{"compound": "gas-phase dissociative ionization e⁻ + W(vinyl)Cl5 → WCl5⁺ + C2H3 + 2 e⁻", "method": "PBE0-D3(BJ)//ωB97X-D3(BJ)", "remark": "not checked against measurements", "thermochemical threshold energy at 0 K [eV]": 9.96}
{"compound": "gas-phase ion-pair formation e⁻ + Ru(acac)(CO) → Ru(acac)⁻ + CO⁺ + e⁻", "system": "acac: acetylacetonato", "method": "B2GP-PLYP-D3(BJ)//ωB97X-D3(BJ)", "remark": "not checked against measurements", "thermochemical threshold energy at 0 K [eV]": 16.02}
{"compound": "formation of the P(OH)⁺/O⁻ ion pair in electron collisions with free PO(OH) molecules", "method": "r²SCAN-D4//ωB97X-D3(BJ)", "remark": "not checked against measurements", "thermochemical threshold energy at 0 K [eV]": 14.07}
{"compound": "the gas-phase dissociative electron attachment e⁻ + TiF4(AsH3) → TiF3(AsH3)⁻ + F", "method": "ωB97M-V//ωB97X-D3(BJ)", "remark": "not checked against measurements", "thermochemical threshold energy at 0 K [eV]": 4.52}
{"compound": "gas-phase dissociative electron attachment e⁻ + Bi(OMe) → Bi + OCH3⁻", "method": "r²SCAN-D4//ωB97X-D3(BJ)", "remark": "not checked against measurements", "thermochemical threshold energy at 0 K [eV]": 0.70}
{"compound": "the gas-phase dissociative ionization e⁻ + Si3Cl8 → SiCl3SiClSiCl3 + Cl⁺ + 2 e⁻", "system": "parent molecule: octachlorotrisilane", "method": "r²SCAN-D4//ωB97X-D3(BJ)", "remark": "not checked against measurements", "thermochemical threshold energy at 0 K [eV]": 17.40}
{"compound": "the gas-phase ion-pair formation e⁻ + SiCl(OMe)2 → Si(OMe)2⁺ + Cl⁻ + e⁻", "method": "B2GP-PLYP-D3(BJ)//ωB97X-D3(BJ)", "remark": "not checked against measurements", "thermochemical threshold energy at 0 K [eV]": 7.64}
{"compound": "gas-phase dissociative ionization e⁻ + GeH2(tBu) → GeH(tBu)⁺ + H + 2 e⁻", "method": "ωB97M-V//ωB97X-D3(BJ)", "remark": "not checked against measurements", "thermochemical threshold energy at 0 K [eV]": 10.11}
{"compound": "gas-phase dissociative electron attachment e⁻ + AlMe(OMe)2 → AlMe(OMe) + OCH3⁻", "method": "ωB97M-V//ωB97X-D3(BJ)", "remark": "not checked against measurements", "thermochemical threshold energy at 0 K [eV]": 3.49}
{"compound": "the gas-phase ion-pair formation e⁻ + i-C3F7 → CF3CCF3⁺ (rearranged) + F⁻ + e⁻", "system": "parent molecule: heptafluoroisopropyl radical", "method": "ωB97M-V//ωB97X-D3(BJ)", "remark": "not checked against measurements", "thermochemical threshold energy at 0 K [eV]": 9.80}
{"compound": "dissociative electron attachment to gas-phase POI yielding PI⁻ + O", "method": "CCSD(T)//ωB97X-D3(BJ)", "remark": "not checked against measurements", "thermochemical threshold energy at 0 K [eV]": 4.79}
{"compound": "the gas-phase dissociative electron attachment e⁻ + SiFCl3 → SiFCl2 + Cl⁻", "method": "PBE0-D3(BJ)//ωB97X-D3(BJ)", "remark": "not checked against measurements", "thermochemical threshold energy at 0 K [eV]": 1.16}
{"compound": "dissociative electron capture by WH to give W + H⁻ in the gas phase", "method": "ωB97M-V//ωB97X-D3(BJ)", "remark": "not checked against measurements; a ground state's spin is unsure", "thermochemical threshold energy at 0 K [eV]": 2.11}
{"compound": "the gas-phase dissociative electron attachment e⁻ + SiHFBrI → SiHBrI + F⁻", "method": "PBE0-D3(BJ)//ωB97X-D3(BJ)", "remark": "not checked against measurements", "thermochemical threshold energy at 0 K [eV]": 2.91}
{"compound": "gas-phase ion-pair formation e⁻ + Me2CO → CH3C(O)CH2⁺ (rearranged) + H⁻ + e⁻", "system": "parent molecule: acetone", "method": "B2GP-PLYP-D3(BJ)//ωB97X-D3(BJ)", "remark": "not checked against measurements", "thermochemical threshold energy at 0 K [eV]": 10.21}
{"compound": "the gas-phase dissociative ionization e⁻ + HfCp(NH2) → HfCp + NH2⁺ + 2 e⁻", "method": "ωB97M-V//ωB97X-D3(BJ)", "remark": "not checked against measurements; spin-contaminated", "thermochemical threshold energy at 0 K [eV]": 15.63}